First-principles data

sixth transition state in the aqueous cleavage of the Si-N bond of Si(NH2)2(OH)-NHSiH3 (a cluster model of silicon nitride) by water (helped by H2PO4⁻), 3 further explicit waters, etchant at 1 mol/L, associative path; at this point: H transfer / ωB97M-V/SMD//B3LYP-D4 / WBI(Si–N_leaving): 0.77 / IAO net charge q(Si) of the central atom: 1.79 e / net atomic charge of the leaving N from IAO population analysis: -1.18 e
decomposition of adsorbed RuCl₂(CO)₂ to adsorbed RuCl₂(CO) and adsorbed CO on the Ru(0001) surface / harmonic transition-state theory on optB88-vdW//rev-vdW-DF2 (remark: the same calculation in rev-vdW-DF2 missed its lab check on barriers) / log10 k_fwd (s⁻¹) at 200 °C: 8.2 / log10 k_fwd (s⁻¹) at 300 °C: 9.1 / log10 k_fwd (s⁻¹) at 400 °C: 9.8 / log10 of the reverse rate coefficient in s⁻¹ per surface site at 300 °C, for unit coverages of the reacting species: 11.4
bare Mo(110) surface, surface Mo atom (bonded to 10 Mo, and to Cl and Si of the adsorbate; 0.1 Å above the adsorbate-free surface's top heavy atom) beside the adsorbed product of the step SiCl4 → SiCl3* + Cl*, surface concentration Γ = 0.89 nm⁻² / r2SCAN+rVV10 (remark: the product may have lower forms) / lower end of the Mo–Mo bond-length range: 2.69 Å / Mo-Mo bond length (max): 3.20 Å / bond length between surface Mo and adsorbate Cl: 2.63 Å / bond length between surface Mo and adsorbate Si: 3.04 Å
Sb in place of one Al atom in the top plane of the Al/Ni-terminated NiAl(110) surface / rev-vdW-DF2 (remark: this method missed its lab check on pure metals) / ΔE for host + SbH₃(g) → host with Sb in place of one Al + 3/2 H₂(g) + Al(s): -1.43 eV / seg. energy (ref. like site at depth 4.2 Å, negative favors this site): -2.07 eV
(100)-oriented orthorhombic Hf₀.₅Zr₀.₅O₂ on amorphous SiO₂, Hf atom (bonded to 6 O at 2.10 to 2.34 Å and 1 Si at 2.83 Å; 1.9 Å from the defect's centre; 1.3 Å into the orthorhombic Hf0.5Zr0.5O2 from the interface) at an O vacancy (charge -1; spin moment 1 μB; 0.3 Å into the orthorhombic Hf0.5Zr0.5O2 from the interface) in a stack / PBEsol ΔSCF on HSE06 geometries (remark: atoms' shifts narrowly missed their lab check; one small model of the interface; the alloy is an ordered stand-in; the mean of any spin-split line; the frozen core made Hf's shifts 21% too large in test molecules) / core-level Hf 4f binding-energy shift (relative to the mean line inside the orthorhombic Hf0.5Zr0.5O2 without the defect): -0.90 eV
monoclinic hafnium oxide, interstitial Mo atom, charge +3, spin 1/2, about C1 symmetry, nucleus: Mo with 7 O at 2.03 to 2.29 Å and 1 Hf at 2.50 Å, part of the defect and with the most spin / HSE (remark: transition-metal guests' couplings missed their lab check; the orbital term is left out, and may be large) / isotropic ⁹⁵Mo hyperfine coupling a: 48.8 MHz / axial ⁹⁵Mo hyperfine coupling b (A∥ = a + 2b): -25.5 MHz
bond cleavage in MoO(OH)N* yielding MoO₂N* and H* on the Mo/N-terminated (001) facet of β-phase Mo₂N / r2SCAN+rVV10//rev-vdW-DF2 (remark: the same calculation in rev-vdW-DF2 missed its lab check) / intrinsic activation energy of the surface step, from the adsorbed reactant: 1.18 eV
gas-phase dissociation ZnMeEt → ZnMe + C2H5 / PBE0-D3(BJ)//ωB97X-D3(BJ) (remark: not checked against measurements) / 0 K bond dissociation energy: 2.74 eV
the gas-phase reaction V(NEt2)4 → VH(NEt2)3 + EtN=CHMe / transition-state theory on ωB97M(2)//PBE0-D3(BJ) (remark: not checked against measurements) / decadic logarithm of k∞ in s⁻¹ at a temperature of 200 °C: -9.0 / decadic logarithm of k∞ in s⁻¹ at a temperature of 300 °C: -5.2 / decadic logarithm of k∞ in s⁻¹ at a temperature of 400 °C: -2.4
C₂H₆(a) → 2 CH₃(a) over Cu(111) / RPBE//rev-vdW-DF2 (remark: not checked against measurements) / reaction energy relative to isolated adsorbed species, without coadsorbate interactions: 1.65 eV
(10-14) MgCl₂ surface, reaction Mg* + Cl* + CF3COOH(g) → Mg(CF3COO)* + HCl(g) at a top Mg atom (originally bonded to 5 Cl), surface area of 1.56 nm² per cell / ωB97M-V//r2SCAN+rVV10 (remark: not checked against measurements) / reaction energy of ligand uptake: -0.20 eV
amorphous Ta₂O₅ film with TiN(001) top and bottom electrodes and 5.2 × 10¹⁴ cm⁻² of extra oxygen, O atom (bonded to 2 Ta at 1.83 to 2.02 Å with an angle of 139°; 4.0 Å into the amorphous Ta2O5 from the electrode's outer plane) in a stack / PBEsol ΔSCF on r2SCAN geometries (remark: atoms' shifts narrowly missed their lab check; one small model of the interface; the shift's zero is unsure by a few tenths of an eV) / O 1s CLS vs. mean BE in a-Ta₂O₅ at 3–5.5 Å from the metal: 0.30 eV / initial-state O 1s binding-energy shift, referenced to the average in the a-Ta₂O₅ at 3–5.5 Å from the metal: 0.35 eV / final-state (relaxation) component of the O 1s chemical shift referenced to the mean peak position in amorphous Ta₂O₅ at 3 to 5.5 Å from the metal: -0.05 eV
Heusler AlZrCu₂ in Fm-3m, cell and coordinates from the r²SCAN meta-GGA / r2SCAN + Boltzmann transport with a constant mean free path (remark: not checked against measurements) / orbital MR (B ⊥ I, Bλ = 100 T nm, three-axis average): 0.19 % / orbital MR (B ⊥ I, Bλ = 1000 T nm, three-axis average): 11 % / three-axis-averaged longitudinal orbital magnetoresistance at Bλ = 100 T·nm: 0.27 % / three-axis-averaged longitudinal orbital magnetoresistance at Bλ = 1000 T·nm: 14 %
amorphous In-Ga-Zn oxide (In:Ga:Zn = 1:3:6), O atom (neighbours Ga at 1.83 Å (which has 4 O), Zn at 1.95 Å (4 O), Zn at 1.95 Å (4 O)), defect-free, quenched sample 3, 1 eV broadening, energy scale calibrated to ZnO's measured peak / r2SCAN with half a core hole (remark: such values missed their lab check; a learned potential made the glass) / E_onset (O K-edge, σ = 0.25 Mb): 532.23 eV / centre of gravity of the oxygen K-edge X-ray absorption spectrum over 528–548 eV: 539.00 eV / position of the 1st of 2 absorption peaks at the O K edge: 536.5 eV / energy position of oxygen K-edge XANES peak 2 of 2: 544.0 eV
alpha-quartz SiO2 in P3221, Hf on Si's site next to interstitial H, charge -1, atom: Hf with 1 H at 1.90 Å and 4 O at 1.95 to 1.99 Å, part of the defect / PBEsol ΔSCF on r2SCAN geometries (remark: such values missed their lab check, which had only other elements; the frozen core may make Hf's shifts 10 to 20% too large) / Hf 4f BE shift referenced to the hafnium-on-silicon defect with charge 0: -1.66 eV
cleavage of the Ge–H bond in the SiGe cluster model Ge(SiH₃)₃–H by HF in aqueous solution, with 3 extra water molecules treated explicitly, 1 mol L⁻¹ etchant, direct pathway involving no adduct / r2SCAN-D4/SMD//B3LYP-D4 (remark: this method missed its lab check) / relative Gibbs energy of the pre-reactive complex (25 °C, separated reactants as zero): 32.2 kJ mol⁻¹ / ΔG‡ vs. separated reactants (Ge–F formation, Ge–H cleavage, H transfer, 25 °C): 134.9 kJ mol⁻¹ / Gibbs free energy change from the separated reactants to the product complex at 25 °C: 34.2 kJ mol⁻¹
bare W(110) versus amorphous Si₃N₄ with 4.3 NH₂ and 4.3 NH per nm², initial uptake of (diisopropylamino)silane with no inhibitor, precursor pressure of 10 Pa / transition-state theory on rev-vdW-DF2//r2SCAN+rVV10 (no better than guessing on published processes) (remark: this method missed its lab check on sticking probabilities; first steps on ideal surfaces, not a film's selectivity; one patch of a glass that a learned potential made; the slab has a lower form; this approach missed its lab check on selectivity; uptake on Si3N4 may be too low; uptake on W(110) may be too high) / log10 of the ratio of the uptake rate on W(110) to that on Si₃N₄ at 150 °C: 13.3 / log10 of the ratio of the uptake rate on W(110) to that on Si₃N₄ at 250 °C: 12.0 / log10 of the ratio of the uptake rate on W(110) to that on Si₃N₄ at 350 °C: 11.1
the gas-phase dissociative electron attachment e⁻ + In(OiPr) → In⁻ + OiPr / B2GP-PLYP-D3(BJ)//ωB97X-D3(BJ) (remark: not checked against measurements; an atom's spin-orbit lowering may be too small) / thermochemical threshold at 0 K: 3.36 eV
amorphous InZnO_x (In/Zn = 5/1), In atom (bonded to 6 O; 2.71 Å from the defect) at interstitial H (charge -1; as a hydroxyl; nearest metals In at 2.5 Å, In at 2.6 Å, In at 2.6 Å, In at 2.7 Å and In at 3.0 Å) / r²SCAN (remark: such values missed their lab check, which had only other elements; a learned potential made the glass; it may ionize in a larger cell; metals trap two of the electrons, and in HSE06 such forms are almost never as stable as charge +1; includes a lasting rearrangement of the glass) / ¹¹⁵In quadrupole coupling C_Q (eQV_zz/h): -316 MHz / electric field gradient asymmetry parameter: 0.61
2H-WS2 (P63/mmc) with Ta on 4.17% of the W sites (7.7×10²⁰ cm⁻³), bulk layered crystal, periodic array of neutral dopants, at the undoped r2SCAN+rVV10 lattice, no spin-orbit coupling / r2SCAN on r2SCAN+rVV10 geometries (remark: not checked against measurements) / folding-corrected band slope dE/dk at the Fermi surface relative to the undoped band's: 0.98 / unfolded-band spectral weight at kF: 88 % / Ta-projected weight of the band at EF: 5.9 % / wavefunction weight of the undoped band on the replaced atom at kF: 2.8 %
α-MoSi2 in I4/mmm / r²SCAN (remark: not checked against measurements) / ballistic-limit conductance per cross-sectional area, current crossing the (001) plane: 0.120 ×10¹⁵ S/m² / ballistic-limit conductance per cross-sectional area, current crossing the (100) plane: 0.108 ×10¹⁵ S/m² / ballistic-limit conductance per cross-sectional area, current crossing the (110) plane: 0.113 ×10¹⁵ S/m² / ballistic-limit conductance per cross-sectional area, current crossing the (101) plane: 0.126 ×10¹⁵ S/m² / ballistic-limit conductance per cross-sectional area, current crossing the (111) plane: 0.121 ×10¹⁵ S/m² / average Sharvin conductance per unit area over all plane orientations: 0.127 ×10¹⁵ S/m²
formation of the TaF₃Cl⁺/Cl⁻ ion pair in electron collisions with free TaF₃Cl₂ molecules / ωB97M-V//ωB97X-D3(BJ) (remark: not checked against measurements) / thermochemical threshold at 0 K: 8.07 eV
ordinary oxygen site in the vicinity of the interface of amorphous SiO₂ on amorphous InGaZnO₄, 2.2 Å into the amorphous InGaZnO4 from interface 1, total charge +1, reaction: O-H → H on another O, sought towards the channel's middle / HISS (remark: one path at one site in one model; not checked against measurements) / barrier for the forward reaction: 0.67 eV
iridium in Fm-3m, isobaric, 8 GPa hydrostatic pressure / r²SCAN / length of lattice vector a: 3.818 Å
the reaction WO(N(CH3)2)* → WO* + N(CH3)2* on W(110) / harmonic transition-state theory on RPBE//rev-vdW-DF2 / log10 k_fwd (s⁻¹) at 200 °C: 0.2 / log10 k_fwd (s⁻¹) at 300 °C: 2.5 / log10 k_fwd (s⁻¹) at 400 °C: 4.0 / log10 of the reverse rate coefficient in s⁻¹ per surface site at 300 °C, for unit coverages of the reacting species: 9.6
amorphous indium gallium zinc oxide with an atomic ratio of In:Ga:Zn = 1:4:1, O atom (bonded to 1 In and 2 Ga at 1.84 to 2.07 Å), defect-free, melt-quenched sample 1 / r²SCAN (remark: such values missed their lab check; a learned potential made the glass) / electric quadrupole coupling constant C_Q of the O-17 nucleus: 4.90 MHz / electric field gradient asymmetry parameter: 0.57
gaseous SiF2ClI, name: chlorodifluoroiodosilane / ωB97X-D3(BJ) / centre-to-ligand Si–F distance: 1.579 Å / d(Si–Cl): 2.012 Å / d(Si–I): 2.375 Å / θ(Cl–Si–F): 109 degrees / θ(Cl–Si–I): 112 degrees / F–Si–F angle: 107 degrees
titanium-doped HfO₂ in the polar Pca2_1 phase, Ti on 6.25% of cation sites, Hf₃₀Ti₂O₆₄ SQS (one configuration), (001) film, in-plane strain -1% biaxial, single domain, long axis labelled 1, polarization axis labelled 3 with its sense taken from the fluorite parent / r2SCAN+rVV10 (remark: not checked against measurements) / piezoelectric tensor component e33: -1.14 C m⁻² / piezoelectric tensor component e31: -1.52 C m⁻² / piezoelectric tensor component e32: -1.62 C m⁻² / piezoelectric tensor component e15: -0.21 C m⁻² / piezoelectric tensor component e24: 0.76 C m⁻²
HZO in Cmmm, substitutional Gd impurity at the Zr site, each chemical potential set to the energy per atom of the pure element / HSE (remark: a lower state may be missing; a hybrid suits this metal reservoir poorly; the guest's 4f shell is frozen; not checked against measurements) / energy of defect formation with the Fermi level at the gap centre: 1.29 eV / preferred defect charge q with the electron chemical potential at mid-gap: -1 e / E_f(q = +1, EF = E_VBM): 3.27 eV / E_f(q = -1, EF = E_VBM): 3.95 eV
a-WO₃ with 4.1 OH/nm² (W native oxide model), reaction O-[C3H9Si]* + HfCl4 → O-HfCl3* + [C3H9Si]Cl at a full inhibitor layer of (dimethylamino)trimethylsilane (bound by SiMe3(NMe2) + H* → SiC3H9* + C2H7N; 2.7 per nm²), A = 1.46 nm², P = 10 Pa / transition-state theory on rev-vdW-DF2//r2SCAN+rVV10 (remark: not checked against measurements; from a constrained structure, not a true saddle; one patch of a glass that a learned potential made; with estimated vibrations) / log10 of net reaction events per site per second at 150 °C, disregarding competing reactions: -23.4 / log10 of net reaction events per site per second at 250 °C, disregarding competing reactions: -19.1 / log10 of net reaction events per site per second at 350 °C, disregarding competing reactions: -16.2
niobium disilicide in P6₄22, (10-11) slab, outer planes as cut: Nb/NbSi/Si/Si at depths of 0.0/0.6/1.1/1.7 Å / r2SCAN+rVV10//rev-vdW-DF2 (remark: not checked against measurements) / γ_surf (at mid-range chemical potentials): 3.13 J/m^2
Si₂N₂O in non-crystalline form, one H2 molecule, at the bottleneck of a single glass model, ring made of 5 Si, 4 N and 1 O, centered 1.87 Å from the nearest atom of the undeformed glass, closest gas–glass pair H–N at 1.93 Å / r2SCAN+rVV10 (remark: a learned potential made the glass) / diffusion jump length λ: 6.3 Å / max net atomic shift over the hop (glass atoms only): 0.1 Å / saddle-point energy of that single hop relative to its higher-energy endpoint (lower-precision settings): 1.57 eV / energy barrier for that single jump from its lower-energy side at coarser settings: 1.80 eV